Computed values

Ti2CaSrN4 (P4mm), neutral vacancy on the titanium sublattice (V_Ti) (site 1 of 2), 32-site supercell
functional: LDA
remark: doubtful: the moment doesn't fit the electron count, so bands are partly filled on this k-mesh
net magnetic moment of the simulation cell (spin only): 3.111 μB
largest local magnetic moment (spin contribution): 0.938 μB

Ta6VHf2C6 (Immm)
functional: r2SCAN
net magnetic moment μ: 0.05 μ_B/atom

Cd7MgSe4Te4 (P3m1), neutral vacancy on the selenium sublattice (V_Se) (site 1 of 4), relative to the pure elements, supercell of 48 atoms
functional: PBEsol
E_f: 2.71 eV

Zn2Cu2Ca (I4/mmm), neutral vacancy on the zinc sublattice (V_Zn), relative to the pure elements, supercell of 25 atoms
functional: r2SCAN
E_f: 1.03 eV

PbSn2S3 (P-3m1), In substituting for Pb, 1 in 4
functional: MACE-MPA-0 (machine-learned potential)
substitutional energy: 0.36 eV

TaHf2VC4 (R-3m), zirconium substitutional on hafnium (Zr_Hf), substituted fraction x = 1/8
functional: HSE06
DOS within ~0.4 eV of E_F: 0.252 states/eV per atom

AgCrTiS4 (P2), V substituting for Ti (site 2 of 2), 1 in 4
functional: r2SCAN+rVV10
net magnetic moment of the simulation cell (spin only): 13 μB
largest local magnetic moment (spin contribution): 2.819 μB

InZr2ScN (P4/mmm), neutral scandium on the zirconium site (Sc_Zr), relative to the pure elements, supercell of 30 atoms
functional: vdW-DF-cx
remark: doubtful: it includes the strain energy of another functional's geometry
E_f: -0.55 eV